Calculated properties

We ran DFT-PBEsol on the point defect Si(Ga) in theta-Ga2Cu (6.25% Si-doped) and found that its electronic density of states near the Fermi level (within about 0.4 eV) is 0.267 states/eV per atom.

We ran DFT (LDA) on AgZnMgF5 (Cmc21) and found that its enthalpy of mixing ΔH_mix from the Cmcm end members Mg2AgF5 and Zn2AgF5 is 0.017 meV per atom.

When Ta5NbS8 (Pm) is calculated with PET-MAD-S 1.6 (machine-learned potential), the Hill-averaged shear modulus GH is 62.37 GPa, the Young's modulus (Voigt–Reuss–Hill average) is 153.1 GPa, the maximum phonon frequency at Γ (simulation cell) is 401.9 cm-1, the enthalpy of mixing ΔH_mix from the P63/m end members Nb3S4 and Ta3S4 is -0.706 meV per atom, the ν (Hill average) is 0.227 and the vL (polycrystal) is 4.772 km s⁻¹.

We ran PET-OMAD-S (machine-learned potential) on Ag3Ni6NbTi5 (Cmmm) (middle pair) and found that its pairwise interaction energy ΔE_int (positive = repulsive) is 0.013 eV.

When a sheet of HfLi2Br6 (P-31m) (2-layer) is calculated with TM, the ionization energy is 7.35 eV.

We ran PET-OMAD-S (machine-learned potential) on the (001) facet of Al2PtBa (Cmcm) (d_slab = 14.6 Å) and found that its surface energy per unit area is 0.97 J/m2.

We ran DFT-PBEsol on a neutral Co vacancy (next to 3 Co and 7 Zn) in CaCo5Zn7 (C2) (26-atom cell) and found that its electronic density of states near the Fermi level (within about 0.4 eV) is 0.728 states/eV per atom, its spin polarisation of the electronic states near the Fermi level is -39.91 %, its net spin magnetisation per cell is 9.227 Bohr magnetons and its largest on-site spin moment is 1.336 Bohr magnetons.

When Cu3Au-type Pt3V is calculated with WC, the electronic density of states near the Fermi level (within about 0.4 eV) is 1.020 states/eV per atom, the spin polarisation of the electronic states near the Fermi level is 64.95 % and the largest on-site spin moment is 1.382 Bohr magnetons. Experimentally, Pt3V (phase not stated) has an ordered moment of 1 μB (for V, 1.7 K, atomically ordered).

We ran DFT-r2SCAN on the (11-20) surface of KMg2Cd2As3 (R-3m) (8.8 Å film) and found that its electron affinity is 3.26 eV.

We ran DFT-r2SCAN on the point defect Sb(Hg) (site 2 of 3) in Zn3Hg3SeTe5 (Pm) (1 out of 6) (remark: doubtful) and found that its substitution energy E_sub is 1.88 eV.

When GaPtBa (P4/nmm) is calculated with DFT-PBEsol, the lowest Γ-point phonon frequency excluding acoustic modes (imaginary reported as negative) is 53.53 cm-1.

We ran r2SCAN+SOC on InPtMg2Sr (I4mm) and found that its calculated Eg is 0.00 eV.

When AuIr5 (P2/m) is calculated with DFT-PBEsol (remark: doubtful: two programs disagree under PBEsol), the extinction coefficient k at 589 nm is 5.644 and the extinction coefficient k at 193 nm is 1.805.

When a (110) film of Fe4Ge (approx. thickness 9 Å, Mo instead of the outermost Fe) is calculated with DFT-PBEsol, the electronic density of states near the Fermi level (within about 0.2 eV) is 0.949 states/eV per atom, the spin polarisation of the electronic states near the Fermi level is -8.43 % and the largest on-site spin moment is 2.258 Bohr magnetons.

When the (010) facet of Sr6SeTe5 (C2/m) (d_slab = 13.9 Å) is calculated with DFT-PBEsol, the surface energy per unit area is 0.62 J/m2.

When the point defect Cd(Al) (site 2 of 2) in Al2NiNb (I-4m2) (5.56% Cd-doped) is calculated with DFT-r2SCAN, the electronic density of states near the Fermi level (within about 0.4 eV) is 0.765 states/eV per atom.

When the (100) facet of Cu2GeSeTe2 (Imm2) (d_slab = 8.5 Å) is calculated with SCAN+rVV10 (remark: doubtful), the E_vac − EF is 5.06 eV.

We ran DFT-r2SCAN on a neutral Fr vacancy (6-fold site) in Fr4IrO4 (C2/m) (36-atom cell) (remark: not the ground state) and found that its calculated highest occupied to lowest unoccupied eigenvalue gap is 0.000 eV.

We ran PET-MAD-S 1.6+D3(BJ) (machine-learned potential) on Nb2Sn2PtS10 (Cm) and found that its lowest Γ-point phonon frequency excluding acoustic modes (imaginary reported as negative) is 34.94 cm-1.

We ran DFT-r2SCAN on the (110) surface of Pt5NiCu4 (P4/mmm) (7.7 Å film) (remark: doubtful) and found that its surface energy per unit area is 2.05 J/m2.

When the (11-20) facet of CrMo2VN4 (P3m1) (d_slab = 5.5 Å) is calculated with DFT-r2SCAN, the electronic density of states near the Fermi level (within about 0.2 eV) is 0.650 states/eV per atom.

When the (110) facet of ZnHf5 (P4/mmm) (d_slab = 8.9 Å) is calculated with DFT (LDA), the E_vac − EF is 3.64 eV.

When K2RuCl4Br2 (I4/mmm) is calculated with DFT-HSE06, the largest on-site spin moment is 1.559 Bohr magnetons.

When the neutral point defect Hg(Zn) (site 1 of 4) in Zn4HgMgS6 (P3m1) (supercell size: 36 atoms, reference: pure elements) is calculated with DFT-r2SCAN, the defect formation enthalpy ΔHf is 1.59 eV.